{"compound": "monoclinic Pd5Sb (palladium antimonide)", "space_group": "C2/m", "method": "r²SCAN", "mean interband ε″ (800–2500 nm)": 48}
{"compound": "tetragonal Ta5Ga2Ge (tantalum gallium germanide)", "space_group": "I4/mcm", "method": "r²SCAN", "Im ε_inter at ħω = 3 eV": 19, "Im ε_inter at ħω = 5 eV": 11}
{"compound": "orthorhombic Cs4Pu3O10 (cesium plutonium oxide)", "space_group": "Amm2", "method": "r²SCAN", "ΔEf [eV atom⁻¹]": -2.58}
{"compound": "monoclinic CsKBeBr4 (cesium potassium beryllium bromide)", "space_group": "P21/m", "method": "r²SCAN+rVV10", "volume [Å³ per atom]": 31.8}
{"compound": "monoclinic C10H10Cd2N4O10", "space_group": "P21/c", "method": "r²SCAN+rVV10", "O–H nearest-neighbor distance [angstrom]": 0.98, "N–H nearest-neighbor distance [angstrom]": 1.02, "C–H nearest-neighbor distance [angstrom]": 1.08, "C–O nearest-neighbor distance [angstrom]": 1.26, "C–N nearest-neighbor distance [angstrom]": 1.32, "distance between nearest carbon atoms [angstrom]": 1.37}
{"compound": "orthorhombic Sc-Zr-In compound Sc4ZrIn", "space_group": "Pmmm", "method": "r²SCAN", "ΔEf [eV atom⁻¹]": -0.17}
{"compound": "alpha-MnB2O4", "method": "r²SCAN+U shifted to the HSE06 gap", "static refractive index n(0)": 1.76, "electronic contribution to the dielectric constant": 3.09, "n(589 nm)": 1.77, "long-wavelength birefringence": 0.021, "birefringence at 589 nm": 0.021, "V-number": 75}
{"compound": "CoPtAl2", "space_group": "P4/mmm", "method": "r²SCAN", "abs(CQ) for Al [MHz]": 0.234, "highest pure quadrupole resonance frequency of aluminum [MHz]": 0.070}
{"compound": "monoclinic Zr4SiTe5", "space_group": "C2/m", "method": "r²SCAN+rVV10", "Im ε_inter at ħω = 0.5 eV": 15, "Im ε_inter at ħω = 0.75 eV": 12, "Im ε_inter at ħω = 1 eV": 14, "Im ε_inter at ħω = 1.25 eV": 16, "Im ε_inter at ħω = 1.5 eV": 18, "Im ε_inter at ħω = 2 eV": 14}
{"compound": "trigonal PbCd2Cl6 (lead cadmium chloride)", "space_group": "P-31m", "method": "r²SCAN+rVV10 shifted to the HSE06 gap", "refractive index at 589 nm (E ⊥ c)": 1.99, "refractive index nc at 589 nm": 1.98}
{"compound": "tetragonal Hf3Ge (hafnium germanide)", "space_group": "I-4", "method": "r²SCAN", "ΔEf [eV atom⁻¹]": -0.52}
{"compound": "triclinic C22H24Er2O16", "space_group": "P-1", "method": "r²SCAN+rVV10", "C24 [GPa]": 4.8, "C25 [GPa]": 1.7, "C26 [GPa]": 6.3, "C34 [GPa]": -6.3, "C35 [GPa]": 5.8, "C36 [GPa]": -3.6}